First-principles data

HSE06 hybrid DFT gives a (110)-oriented surface of L21 MnRh2Al (6.3 Å thick layer) (remark: doubtful) a spin polarization near the Fermi level of -19.97 %.

r2SCAN meta-GGA predicts that Mg4MnPd5 (P4/mmm) (remark: not the ground state) has a spin polarization near the Fermi level of -5.82 % and a maximum site-projected spin moment of 4.248 Bohr magnetons.